Computed values

ωB97M-V/SMD//B3LYP-D4 predicts that the aqueous cleavage of the Si-N bond of Si(OH)3-NH2 (a cluster model of silicon nitride) by HCl (3 further explicit waters, etchant at 1 mol/L, its parts already together, associative path) (remark: this method missed its lab check; ωB97M-V's Si-N barriers are far below those from measured etch rates) has an electronic part (gas phase) of the Gibbs activation barrier at 25 °C of 53.5 kJ mol⁻¹, a continuum solvation contribution to the Gibbs energy of activation at 25 °C of 5.2 kJ mol⁻¹, a ZPE correction to the activation free energy at 25 °C of -8.8 kJ mol⁻¹, a thermal enthalpy part of the Gibbs energy barrier at 25 °C of 4.4 kJ mol⁻¹ and an entropic contribution (−TΔS‡) to the Gibbs free energy of activation at 25 °C of -10.9 kJ mol⁻¹. r²SCAN-D4//ωB97X-D3(BJ) predicts that the gas-phase dissociative ionization e⁻ + Te(NMe2)(OH) → Te(NMe2)⁺ + OH + 2 e⁻ (remark: not checked against measurements) has a thermochemical threshold at 0 K of 10.04 eV. LDA gives dysprosium aluminate (Pnma, no. 62) a static dielectric constant ε0 (at 0 K) of 15.8. PBE0-D3(BJ) predicts that gaseous Bi(OSiMe3)3 has a coordination bond length Bi-O, central atom to ligand of 2.038 Å, an intrinsic atomic orbital partial charge on the central bismuth of 1.52 e and a QTAIM atomic charge q(Bi) at the central atom of 1.88 e. r²SCAN+rVV10//rev-vdW-DF2 predicts that NH* dissociation to H* and N* on the Al/Ni-terminated NiAl(110) surface (remark: the same calculation in rev-vdW-DF2 missed its lab check) has a transition-state energy relative to the adsorbed reactant of 1.78 eV. RPBE-D3//r²SCAN+rVV10 gives SiMe3(OEt) adsorbed on bare monoclinic WO3(001) (coverage 0.92 per nm², intact) (remark: not checked against measurements; at best metastable, as a reacted form is lower in r2SCAN+rVV10) a ΔE_ads (negative means binding) of -0.80 eV. optB88-vdW//rev-vdW-DF2 gives the reaction COOH* → COH* + O* on Rh(211) (remark: not checked against measurements) an energy of reaction with all species adsorbed separately of 0.09 eV. TASK gives interstitial O near the interface of amorphous Al2O3 on bixbyite In2O3(001) (1.9 Å into the amorphous Al2O3 from interface 2, bonded to 2 Al + 1 In at charge +2, bonded to 4 Al at charge -2) (remark: one site in one model; the defect moves or rebonds away from this site; its depth differs with its charge; a lower state of another sort isn't counted; the same calculation in HSE06 missed its lab check) a Hubbard U of the defect level, U_eff, with q = +1 as the middle charge state of 0.82 eV.